First-principles data

Q: What does PET-MAD-S 1.6 (machine-learned potential) give for Y3Sc2 (space group C2/c)?
A: The E_form is 0.04 eV/atom.

Task: estimate the r2SCAN meta-GGA result for Ta5Nb3Si6 (space group Amm2, no. 38).
Answer: ρ 10.05 g cm⁻³, average nearest-neighbor distance 2.714 Å, unit-cell parameter a 4.790 Å, unit-cell edge length b 4.790 Å, cell length c 19.47 Å and average distance d_avg from Nb to the 10 nearest atoms 2.787 Å

Task: estimate the HSE06 hybrid DFT result for the Pt3Ag7 (110) surface (space group Pmm2, no. 25) (thickness t = 6.9 Å).
Answer: mean density of states in a window of roughly ±0.2 eV centred on E_F 0.382 states/eV per atom

Q: What does r2SCAN meta-GGA give for Cd at the In position (CdIn) in ZrAuIn (space group F-43m, no. 216) (1-in-8 replacement)?
A: The unit-cell parameter a is 6.469 Å, the average distance from the dopant site to its 4 nearest neighbors is 2.812 Å and the relative change in mean atomic volume is 0.049 %.

Q: What does DD-r2SCANH give for a neutral vacant Tl site (VTl) in RbTlS (space group C2/m, no. 12) (supercell of 36 atoms)?
A: The calculated width of the largest electronic gap close to E_F is 1.952 eV, the M_tot per cell is 1 μ_B and the highest spin moment of any atom is 0.095 μ_B.

Task: estimate the PBE0-1/3 result for In7Te10 (space group R32, no. 155).
Answer: calculated width of the largest electronic gap close to E_F 2.913 eV and calculated highest occupied to lowest unoccupied eigenvalue gap 2.913 eV

Q: What does DFT (PBEsol) give for a neutral Co-on-Ge antisite in Fe12CoGe3 (space group Pm-3m) (32-atom cell)?
A: The mean density of states in a window of roughly ±0.4 eV centred on E_F is 0.965 states/eV per atom, the degree of spin polarisation around E_F is -20.15 %, the M_tot per cell is 54.24 μ_B and the highest spin moment of any atom is 2.462 μ_B.

Task: estimate the r2SCAN+SOC result for the Pt2Al (100) surface (space group Pnma, no. 62) (thickness t = 8.1 Å) (remark: doubtful: it includes the strain energy of another functional's geometry).
Answer: surface formation energy 1.97 J m-2

Q: What does HSE06 hybrid DFT give for the manganese aluminum (101) surface (space group P4/mmm, no. 123) (thickness t = 6.4 Å)?
A: The mean density of states in a window of roughly ±0.2 eV centred on E_F is 0.341 states/eV per atom, the degree of spin polarisation around E_F is -19.05 % and the highest spin moment of any atom is 3.912 μ_B.

Q: What does DFT (PBEsol) give for In at the Si position (InSi) in beta-zirconium monosilicide (1-in-12 replacement)?
A: The substitution energy is 1.84 eV.

Q: What does DFT (PBEsol) give for SrCF (space group C2/m, no. 12)?
A: The calculated width of the largest electronic gap close to E_F is 3.450 eV and the calculated highest occupied to lowest unoccupied eigenvalue gap is 3.450 eV.

Task: estimate the r2SCAN+D3(BJ) result for LiGe2As3 (space group Imm2, no. 44).
Answer: mean density of states in a window of roughly ±0.4 eV centred on E_F 0.070 states/eV per atom

Task: estimate the HISS result for the (101) surface of MgHf4In5 (space group P4/mmm) (6.1 Å film).
Answer: calculated electronic band gap 0.00 eV

Q: What does DFT (PBEsol) give for a neutral vacant P site (VP) (next to 2 Al and 2 In) in In2Al3P2As3 (space group Cm, no. 8) (pure-element reservoirs, 30-atom supercell) (remark: doubtful)?
A: The E_f is 3.02 eV.

Task: estimate the DFT (PBEsol) result for Sc2PtSn (space group P4/mmm, no. 123).
Answer: mean density of states in a window of roughly ±0.2 eV centred on E_F 0.653 states/eV per atom and Fermi velocity averaged over the Fermi surface 3.939 10⁵ m/s

Task: estimate the PBEsol+SOC result for Na4NpO5 (space group I4/m).
Answer: magnetization M 0.08 μB per atom

Q: What does DFT-LDA give for a 2D slab of InGaSe2 (space group P3m1, no. 156) (3L) (remark: doubtful)?
A: The VBM depth below vacuum is 5.53 eV.

Q: What does r2SCAN meta-GGA give for the HfCuGe2 (100) surface (space group P4/nmm, no. 129) (thickness t = 5.6 Å)?
A: The surface formation energy is 1.85 J m-2.

Q: What does r2SCAN+rVV10 give for a neutral Se vacancy (next to 2 Nb and 1 Pd) in PdNb2S2Se4 (space group C2/m) (27-atom cell)?
A: The mean density of states in a window of roughly ±0.4 eV centred on E_F is 0.330 states/eV per atom.

Q: What does r2SCAN meta-GGA give for Ba6Mo3WO18 (space group R3, no. 146)?
A: The E_form is -2.86 eV/atom.

Task: estimate the HSE06 hybrid DFT result for the Sc2InN3 (001) surface (space group P4/nmm, no. 129) (thickness t = 13.6 Å).
Answer: VBM depth below vacuum 4.47 eV

Task: estimate the DFT (PBEsol) result for Cu5O8 (space group F-43m).
Answer: mean atomic volume 10.4 Å^3/atom

Q: What does SOGGA give for ZrScPd16 (space group C2/m, no. 12)?
A: The E_form is -0.41 eV/atom.

Task: estimate the r2SCAN+rVV10 result for F at the Cl position (FCl) (site 4 of 4) in W2NCl8 (space group P-1, no. 2) (1-in-24 replacement).
Answer: mean density of states in a window of roughly ±0.4 eV centred on E_F 0.452 states/eV per atom

Task: estimate the HISS result for a 2D slab of PtS2Cl2 (space group C2/m, no. 12) (1L nanosheet).
Answer: calculated min. direct gap 1.792 eV

Task: estimate the optB88-vdW result for the (11-20) surface of TiNbCAs (space group P-3m1) (8.1 Å film).
Answer: work function Φ 4.16 eV

Q: What does HSE06 hybrid DFT give for the (110) surface of FeF2 (space group C2/m) (9.2 Å film) (remark: not the ground state)?
A: The VBM depth below vacuum is 5.12 eV.

Task: estimate the PET-MAD-S 1.6 (machine-learned potential) result for a neutral Mg-on-Cu antisite (6-fold site) in MgCu5 (space group F-43m) (48-atom cell, Cu-rich).
Answer: E_f 0.46 eV

Task: estimate the OFR2 result for Cd substituting for In (site 1 of 2) in YScInN3 (space group C2) (1 in 6) (remark: doubtful: it includes the strain energy of another functional's geometry).
Answer: substitution energy 1.55 eV

Q: What does DFT (PBEsol) give for LaRhPdSbAs (space group P4/nmm, no. 129)?
A: The calculated electronic band gap is 0.00 eV.

Task: estimate the r2SCAN meta-GGA result for a neutral vacant Mg site (VMg) in MgPt3 (space group I4/mmm, no. 139) (Mg-rich case, periodic cell with 32 atoms).
Answer: E_f 3.18 eV

Task: estimate the AM05 result for As at the N position (AsN) (site 3 of 5) in InGa5N5Sb (space group P3m1, no. 156) (1-in-15 replacement).
Answer: mean density of states in a window of roughly ±0.4 eV centred on E_F 0.127 states/eV per atom